EuGa2S2Se2 (Pm), -1.5% biaxial strain parallel to (001); PBE; magnetic moment: 1.0 μB/atom
V2S5 (Cmmm), at 0.5 GPa; PBE; magnetic moment: 0.1 μB/atom